{"formula": "Ti5Si3 (pentatitanium trisilicide)", "sg": "P63/mcm, No. 193", "case": "Sb_Si defect", "xc": "r2SCAN", "remark": "not checked against measurements", "dissolution energy of Sb with elemental bulk Sb and Si as reference states [eV]": 0.94}
{"formula": "m-zirconia", "case": "Nb_Zr-N_O associate, charge -1, spin 1/2, on the O site with 4 Zr at a mean 2.21 Å, about C1 symmetry, nucleus: Nb with 6 O at 2.03 to 2.28 Å and 1 N at 2.04 Å, part of the defect and with the most spin", "xc": "PBEsol on HSE06 geometries", "net spin within the atom's Voronoi cell [electrons]": 0.632}
{"formula": "amorphous InGaZnO_x (In/Ga/Zn molar ratio 1/4/1)", "case": "O atom (bonded to 3 Ga; 3.31 Å from the defect) at an O vacancy (charge +2; the missing O was bonded to 2 Ga and 1 Zn; nearest metals Ga at 1.9 Å, Zn at 2.1 Å, Ga at 2.6 Å, Ga at 3.4 Å and Ga at 3.4 Å)", "xc": "r2SCAN", "remark": "such values missed their lab check; a learned potential made the glass; includes a lasting rearrangement of the glass", "¹⁷O quadrupolar coupling constant C_Q [MHz]": 4.58, "electric-field-gradient (EFG) asymmetry η": 0.60}
{"formula": "bare In0.5Ga0.5As (110) substrate", "case": "surface Ga atom (bonded to 3 As, and to O of the adsorbate; 0.5 Å below the adsorbate-free surface's top heavy atom) beside intact adsorbed O3, coverage 0.69 per nm²", "xc": "r²SCAN+rVV10", "remark": "the alloy is an ordered stand-in; at best metastable, as a reacted form is lower", "smallest bonded Ga–As distance [Å]": 2.47, "distance from Ga to its farthest bonded As neighbor [Å]": 2.49, "interatomic distance of the Ga-O bond (substrate to adsorbate) [Å]": 1.91}
{"formula": "amorphous In-Zn oxide (In:Zn = 1:5)", "case": "O atom (bonded to 2 In and 2 Zn; 3.68 Å from the defect) at an O vacancy holding one H (charge -1; as H on metal; the missing O was bonded to 1 In and 3 Zn; nearest metals Zn at 1.9 Å, Zn at 2.0 Å, Zn at 2.1 Å, In at 2.6 Å and Zn at 3.1 Å)", "xc": "LAK on r²SCAN geometries", "remark": "such values missed their lab check; a learned potential made the glass; metals trap two of the electrons, and in HSE06 such forms are almost never as stable as charge +1", "¹⁷O quadrupolar coupling constant C_Q [MHz]": -1.87}
{"formula": "short-circuited W(110)/Hf0.5Zr0.5O2(001)/W(110) capacitor with a polar Pca2_1 film", "case": "8 cation planes thick, ordered alloy, bcc W strained to fit the film, abrupt single-domain model, polarization counted from cubic fluorite, with Zr in place of all the outermost cations at its top interface", "xc": "RPBE on r²SCAN+rVV10 geometries", "remark": "not checked against measurements; such voltages were far off in lab checks, mostly with the wrong sign", "V_built-in (top-electrode minus bottom-electrode electron barrier, zero electric displacement) [V]": 0.05}
{"formula": "a shorted capacitor of wurtzite Al0.67Sc0.33N (0001) between Ti-ended TiN(111) electrodes", "case": "8 cation planes thick, ordered alloy with zigzag chains of the rarer cation, rock-salt TiN strained to fit the film, abrupt single-domain model, polarized from bottom to top, with one added N atom in the top electrode, one per 55 Å², neutral cell, planes counted from the interface that the polarization points away from", "xc": "r²SCAN+rVV10", "remark": "not checked against measurements; the electrode is strained by up to 5.6%", "DOS at the Fermi level in cation layer 7 [per eV per cation]": 0.0071, "DOS at the Fermi level in cation layer 8 [per eV per cation]": 0.027}
{"formula": "amorphous In-Zn-O with In:Zn = 1:2", "case": "11 non-hydroxyl O atoms (those within 4 Å of the defect) at interstitial H (charge -1; as a hydroxyl; nearest metals Zn at 2.4 Å, Zn at 2.4 Å, Zn at 2.4 Å, Zn at 2.4 Å and In at 2.5 Å)", "xc": "r2SCAN", "remark": "not checked against measurements; a learned potential made the glass; it may ionize in a larger cell; metals trap two of the electrons, and in HSE06 such forms are almost never as stable as charge +1; without the cell's charged background, about 0.2 eV higher per unit of positive charge", "mean initial-state ΔEB(O 1s) relative to the same atoms with no defect [eV]": -0.07}
{"formula": "amorphous SiO2 with 4.1 OH per nm²", "case": "band of the C-C stretch of CH bonded to two C and Ru (the higher in wavenumber of 2 such; 2 modes per cell) at the reacting site before the step O-H* + O-Ru(C5H5)* → (O)2Ru* + CpH (earlier: RuCp2 binds at O-H and loses Cp as CpH), 1.5 nm² cell", "xc": "r²SCAN+rVV10", "remark": "one small patch, and a learned potential made the glass", "mean bond length ⟨r⟩ of the stretching bonds [Å]": 1.436, "bond-projected interatomic force constant in Cartesian coordinates [eV/Å²]": 27.4}
{"formula": "the second intermediate in the aqueous cleavage of the W-O bond of WO2(OH)-OWO2OH (a cluster model of WO3) by HF", "case": "6 further explicit waters, etchant at 1 mol/L, a path on which the metal first binds the new group; at this point: with the bond whole and a new group other than water on the metal", "xc": "ωB97M-V/SMD//B3LYP-D4", "W–O(leaving group) Wiberg bond index": 0.24, "IAO net charge q(W) of the central atom [e]": 2.11, "partial charge on the leaving oxygen from intrinsic atomic orbital analysis [e]": -0.83, "WBI(W–F, new bond)": 0.57}
{"formula": "amorphous InGaZnO_x (In/Ga/Zn molar ratio 5/1/3)", "case": "O atom (bonded to 2 In and 2 Zn; 3.01 Å from the defect) at an O vacancy (charge +2; the missing O was bonded to 1 In and 3 Zn; nearest metals Zn at 2.2 Å, In at 2.2 Å, Zn at 2.3 Å, Zn at 2.3 Å and In at 2.8 Å)", "xc": "r2SCAN", "remark": "such values missed their lab check; a learned potential made the glass", "¹⁷O quadrupolar coupling constant C_Q [MHz]": -2.10, "electric-field-gradient (EFG) asymmetry η": 0.32}
{"formula": "wurtzite GaN", "sg": "P63mc", "case": "Al on Ga's site next to Si on Ga's site, charge +1, atom: Al with 4 N at 1.88 to 1.95 Å, part of the defect", "xc": "r²SCAN ΔSCF", "remark": "such values missed their lab check, which had only other elements", "Al 2p XPS chemical shift vs. Al on the Ga site (q = 0) [eV]": 0.57, "Al 2p BE shift due to initial-state effects, relative to the Al-on-Ga defect at q = 0 [eV]": 0.56, "final-state screening term in ΔEB(Al 2p) relative to Al_Ga(q = 0) [eV]": 0.01}